First-principles data

## metal-insulator-metal structure with Pt(111) electrodes and an amorphous ZrO2 dielectric, O atom (bonded to 4 Zr at 2.07 to 2.43 Å; 3.7 Å into the amorphous ZrO2 from the electrode's outer plane) in a stack
PBEsol ΔSCF on r2SCAN geometries results
remark: atoms' shifts narrowly missed their lab check; one small model of the interface; the oxide's binding energies are probably too high
core-level O 1s binding energy (from the Fermi level, calibrated to one measured line): 530.21 eV

## reaction Rh(EtCp)(cod)* → Rh(cod)* + (EtCp)* on Rh(211) precovered with 1.1 (EtCp) per nm², 1.78 nm² cell, cod: 1,5-cyclooctadiene
harmonic transition-state theory on RPBE//rev-vdW-DF2 results
remark: may be too fast, as any rise to the separated fragments isn't counted
log10 of the reaction probability per collision from the gas (300 °C, if the layer doesn't block it): -18.1